Simulation summary

Task: estimate the ωB97X-D3(BJ) result for the gas-phase silylation NiCl2 + SiH2Cl2 → Ni(SiHCl2)Cl + HCl.
Answer: H-Cl distance (new bond in the second product) 1.28 Å and H-Cl Mayer bond order (new bond in the second product) 0.99

Task: estimate the ωB97X-D3(BJ) result for the transition state for the gas-phase protolysis reaction WO2Cl2 + CH3SH → WO2(CH3S)Cl + HCl (singlet pathway).
Answer: H-Cl distance (forming bond) 1.42 Å and H-Cl Mayer bond order (forming bond) 0.64

Task: estimate the ωB97X-D3(BJ) result for an intermediate of the gas-phase protolysis IrCl(CO)3 + CH3CH(CH3)OH → Ir(CH3CH(CH3)O)(CO)3 + HCl (singlet, whose only reacting bonds are the old H-O and the new Ir-O, off the path).
Answer: H-Cl distance (bond that the reaction forms) 1.80 Å and H-Cl Mayer bond order (bond that the reaction forms) 0.33

Task: estimate the ωB97X-D3(BJ) result for the transition state for the gas-phase protolysis reaction RuCl3F + HF → RuCl2F2 + HCl (quintet path).
Answer: H-Cl distance (forming bond) 1.49 Å and H-Cl Mayer bond order (forming bond) 0.57

Q: What does ωB97X-D3(BJ) give for the gas-phase silylation TS for RuCl4 + SiH2Cl2 → Ru(SiHCl2)Cl3 + HCl (singlet pathway)?
A: The H-Cl distance (forming bond) is 1.84 Å and the H-Cl Mayer bond order (forming bond) is 0.18.

Task: estimate the ωB97X-D3(BJ) result for the transition state of the gas-phase protolysis NiCl2 + HN(CH3)2 → Ni(N(CH3)2)Cl + HCl (along the triplet reaction path).
Answer: H-Cl distance (forming bond) 1.36 Å and H-Cl Mayer bond order (forming bond) 0.79

Q: What does ωB97X-D3(BJ) give for the transition state of the gas-phase silylation IrCl3 + SiH2Cl2 → Ir(SiHCl2)Cl2 + HCl (triplet path, step 1 of 2)?
A: The H-Cl distance (bond that the reaction forms) is 2.52 Å and the H-Cl Mayer bond order (bond that the reaction forms) is 0.00.

Q: What does ωB97X-D3(BJ) give for the saddle point of the gas-phase ZrCl4 + CH3C(O)OH → Zr(CH3C(O)O)Cl3 + HCl protolysis step (singlet pathway)?
A: The H-Cl distance (forming bond) is 1.35 Å and the H-Cl Mayer bond order (forming bond) is 0.80.